DFT results

Q: What does r2SCAN give for ordered Ta₀.₂₅Nb₀.₇₅P in Cmmm, No. 65?
A: The density of states within about 0.2 eV of the Fermi level is 0.701 states/eV per atom.

Q: What does r2SCAN give for TiCo₂Hg in Fm-3m, No. 225 (constrained to the TiCo₂Sn lattice) (remark: doubtful)?
A: The density of states within about 0.2 eV of the Fermi level is 0.967 states/eV per atom, the mean Fermi velocity is 3.061 10⁵ m/s, the spin polarisation near the Fermi level is -39.11 %, the shear modulus (Hill average) is 63.75 GPa, the Young's modulus (Hill average) is 167.9 GPa and the elastic constant C11 is 199.3 GPa.

Task: estimate the LDA result for hexagonal close-packed Nb.
Answer: density of states within about 0.2 eV of the Fermi level 1.299 states/eV per atom and mean Fermi velocity 5.232 10⁵ m/s

Q: What does PBE give for TaZrC₂ in R-3m, No. 166?
A: The density of states within about 0.2 eV of the Fermi level is 0.287 states/eV per atom and the mean Fermi velocity is 7.218 10⁵ m/s.

Q: What does revPBE give for LuInSn in Imma, No. 74?
A: The density of states within about 0.2 eV of the Fermi level is 0.523 states/eV per atom.

Task: estimate the PBE result for W₃Tc in Pm-3n, No. 223.
Answer: density of states within about 0.2 eV of the Fermi level 0.892 states/eV per atom

Task: estimate the PBE result for Co₂OSeI₂ in P4mm, No. 99 (remark: doubtful).
Answer: density of states within about 0.2 eV of the Fermi level 0.989 states/eV per atom

Q: What does PBEsol give for RhFe in Cmmm, No. 65?
A: The density of states within about 0.2 eV of the Fermi level is 1.249 states/eV per atom, the mean Fermi velocity is 3.645 10⁵ m/s, the spin polarisation near the Fermi level is -22.25 % and the largest spin moment on one atom is 2.864 μB.
In experiments on RhFe (CsCl type, Pm-3m), the ordered moment is 3.3 μB (for Fe, antiferromagnetic phase, neutron diffraction).

Q: What does PBE give for MgLaHg2 in Fm-3m (+1% uniaxial strain along [110])?
A: The density of states within about 0.2 eV of the Fermi level is 0.497 states/eV per atom, the mean Fermi velocity is 7.146 10⁵ m/s, the energy relative to the unstrained cell is 0.395 meV/atom and the uniaxial stress, positive in tension is 0.512 GPa.

Task: estimate the PBE result for WMoN in P2/m, No. 10 (shear strain of +3% between the [010] and [100] directions).
Answer: density of states within about 0.2 eV of the Fermi level 0.578 states/eV per atom, energy relative to the unstrained cell 3.379 meV/atom and shear stress 3.010 GPa

Task: estimate the LDA result for GeSiCSn in Pmm2.
Answer: density of states within about 0.2 eV of the Fermi level 0.274 states/eV per atom and mean Fermi velocity 8.230 10⁵ m/s

Task: estimate the WC result for stumpflite (PtSb).
Answer: density of states within about 0.2 eV of the Fermi level 0.488 states/eV per atom and mean Fermi velocity 7.446 10⁵ m/s

Task: estimate the r2SCAN result for TaRu in R-3m, No. 166.
Answer: density of states within about 0.2 eV of the Fermi level 0.972 states/eV per atom and mean Fermi velocity 5.022 10⁵ m/s

Q: What does LDA give for TiCu in P4/nmm, No. 129 ((001)-plane biaxial strain: -4.5%, cell clamped out of plane)?
A: The density of states within about 0.2 eV of the Fermi level is 0.524 states/eV per atom, the mean Fermi velocity is 4.504 10⁵ m/s, the energy relative to the unstrained cell is 65.25 meV/atom and the mean in-plane stress, positive in tension is -18.95 GPa.

Task: estimate the PBE+D3(BJ) result for ZnSiN₂ in P-6m2, No. 187 (at 3 GPa).
Answer: density of states within about 0.2 eV of the Fermi level 0.264 states/eV per atom and mean Fermi velocity 5.138 10⁵ m/s

Q: What does r2SCAN give for Ga₂NAs in R3m, No. 160?
A: The density of states within about 0.2 eV of the Fermi level is 0.110 states/eV per atom and the energy relative to the Pmn21 structure is 152.5 meV/atom.